Computed values

Calculations on the reaction AlBr2* + F* → Al vacancy + AlFBr2(g) at a top Al atom (originally bonded to 4 F and 2 O) on amorphous AlOF (in a rebuilt form of the surface, 1.39 nm² cell) with HSE06-D3(BJ)//r²SCAN+rVV10 (remark: not checked against measurements; a state may be metastable; one site of one small amorphous model) yield an E_des of the etch product of 5.21 eV.
Calculations on the intermediate in the aqueous cleavage of the Sn-O bond of Sn(OH)3-OIn(OH)2(H2O) (a cluster model of an oxide of In, Ga, Zn or Sn, such as IGZO or ITO) by oxalic acid (3 further explicit waters, etchant at 1 mol/L, a path on which the metal first binds the new group; at this point: with the bond whole and a new group other than water on the metal) with B3LYP-D4/C-PCM yield an interatomic distance r(Sn-O) for the bond to the departing group of 2.123 Å.
Calculations on V_O in a-In-Ga-Zn-O (In:Ga:Zn = 1:1:4) (realization no. 2 of the 156-atom cell, electron chemical potential at the CBM, atomic reference ½O₂) with r2SCAN meta-GGA (remark: a learned potential made the glass; not checked against measurements; corrected for the glass's own relaxation) yield a combined formation (lowest) and long-range migration energy, E_f + E_b, in the +2 charge state of 3.20 eV.
Calculations on the ligand-exchange reaction Ir(acac)(CO)₂ + SiH₂Cl₂ → IrH(CO)₂ + SiHCl₂OC(CH₃)(CHC(CH₃)(O)) in the gas phase (acac: acetylacetonate) with transition-state theory with Eckart tunneling on PW6B95-D3(BJ)//ωB97X-D3(BJ) (remark: not checked against measurements) yield a log10 k at 100 °C (high-pressure limit, k in cm³ molecule⁻¹ s⁻¹) of -27.7, a log10 k at 200 °C (high-pressure limit, k in cm³ molecule⁻¹ s⁻¹) of -25.1, a log10 k at 300 °C (high-pressure limit, k in cm³ molecule⁻¹ s⁻¹) of -23.3 and a log10 k at 400 °C (high-pressure limit, k in cm³ molecule⁻¹ s⁻¹) of -22.1.
With ωB97M-V/SMD//B3LYP-D4 with no outer waters, we obtain for the aqueous conversion of [Ce(SO4)2(H2O)6]⁻ (tricapped trigonal prismatic, doublet, ligand bound by 3 sulfuryl O) to [Ce(SO4)2(H2O)7]⁻ (capped square antiprismatic, doublet, ligand bound by 2 sulfuryl O) (balanced by liquid water; ligand, in any protonation state: sulfate) (remark: not checked against measurements) a standard Gibbs free energy change at 25 °C of 17.0 kJ/mol.
Calculations on layered hexagonal (held flat) ZnO with Ca on 4.17% of the cation sites (stress-free, one quasi-random Zn46Ca2O48 cell) with DFT (PBEsol) (remark: not checked against measurements) yield a relative energy (wurtzite phase = 0) of 113.6 meV per formula unit.
Calculations on the gas-phase dissociative electron attachment e⁻ + Al(nPr)Cl2 → Al(nPr)Cl + Cl⁻ with B2GP-PLYP-D3(BJ)//ωB97X-D3(BJ) (remark: not checked against measurements) yield a thermochemical reaction threshold ΔE(0 K) of 1.51 eV.
Calculations on the reaction O-H* + HfCl4 → O-HfCl3* + HCl at a full inhibitor layer of acetic acid (bound by AcOH + OH* → C2H3O2* + H2O; 0.7 per nm²) on methylated amorphous SiO₂ with 2.8 Si-CH₃/nm² and 1.4 OH/nm² (model of SiOCH) (1.45 nm² supercell, gas pressure 10 Pa) with transition-state theory on r²SCAN+rVV10 (remark: not checked against measurements; one patch of a glass that a learned potential made; the slab may have a lower form; with estimated vibrations) yield a log10 k_des (k_des in s⁻¹) for the gaseous product at 250 °C of 12.3 and a base-10 logarithm of the reactive sticking coefficient, 250 °C of -6.6.
With r2SCAN meta-GGA, we obtain for an In atom (bonded to 4 O; to 5 O without the defect; 3.31 Å from the defect) at an O vacancy holding one H (charge -1; as H on metal; the missing O was bonded to 2 In and 1 Zn; nearest metals Zn at 1.7 Å, In at 1.7 Å, In at 2.3 Å, Zn at 3.2 Å and In at 3.3 Å) in low-density a-InGaZnO₄ (ρ = 5.53 g/cm³) (remark: not checked against measurements; a learned potential made the glass; metals trap two of the electrons, and in HSE06 such forms are almost never as stable as charge +1; without the cell's charged background, about 0.2 eV higher per unit of positive charge; with the core hole its sign may differ) an initial-state In 1s core-level binding energy shift relative to the In average in the defect-free film of 0.48 eV and an In 1s BE shift (initial state only, same atom, defective minus pristine) of -0.01 eV.
Calculations on the gas-phase dissociative ionization e⁻ + AlCl2(OMe) → AlCl(OMe)⁺ + Cl + 2 e⁻ with PBE0-D3(BJ)//ωB97X-D3(BJ) (remark: not checked against measurements) yield a thermochemical reaction threshold ΔE(0 K) of 12.33 eV.
With HSE06 (partly with r²SCAN force constants) + T-matrix, we obtain for a Zn atom occupying a B lattice site in BN (F4̄3m, no. 216) (+1 charge state with 2 unpaired e⁻) (remark: not checked against measurements; the defect's scattering is probably a little low; a weak resonance can come from the cell's size; leaves out scattering by the defect's spin or reorientation; rough, as its spin state depends on the k-points) a frequency of resonant phonon scattering of 6.3 THz.
Calculations on the gas-phase dissociative ionization e⁻ + GaH(OMe) → Ga(OMe) + H⁺ + 2 e⁻ with B2GP-PLYP-D3(BJ)//ωB97X-D3(BJ) (remark: not checked against measurements) yield a thermochemical reaction threshold ΔE(0 K) of 14.56 eV.
With r²SCAN + T-matrix and Boltzmann transport, we obtain for an In atom occupying a Si lattice site in 3C-SiC (q = -1, n_def = 1 × 10²⁰ cm⁻³, no scattering by free carriers) (remark: this method missed its lab check on dopants that give free carriers; the defect's scattering is probably a little low; may not be converged in the phonon mesh) a 300 K lattice thermal conductivity with phonon MFPs boundary-limited to 20 nm of 30.8 W/m·K, a 300 K lattice thermal conductivity with phonon MFPs boundary-limited to 100 nm of 68.3 W/m·K and a 300 K lattice thermal conductivity with phonon MFPs boundary-limited to 1000 nm of 108 W/m·K.
With r²SCAN-D4//PBE0-D3(BJ), we obtain for the gas-phase reaction Se(iPr)2 → SeH(iPr) + propene (remark: not checked against measurements) a ΔH‡_298K for a single step of 212.4 kJ/mol.
With HSE06 hybrid DFT, we obtain for interstitial F in a stack of orthorhombic Hf0.5Zr0.5O2 between W(001) electrodes with 6.0 more O per nm² (2.5 Å from the terminating plane of the electrode at interface 1, density per area 7.5×10¹³ cm⁻²) (remark: one site in one model; the defect moves or rebonds away from this site; includes a wider rearrangement of the stack; not checked against measurements) a formation energy with E_F at the electrode Fermi level, relative to F₂ molecules of -5.04 eV.
Calculations on a Ga atom (bonded to 4 O at 1.81 to 1.89 Å) in a-Ga-Zn-O (cation ratio Ga:Zn = 2:1) (non-defective cell, melt-quench realization 2) with LAK on r²SCAN geometries (remark: such values missed their lab check; a learned potential made the glass) yield a ⁷¹Ga quadrupole coupling C_Q (eQV_zz/h) of 15.5 MHz.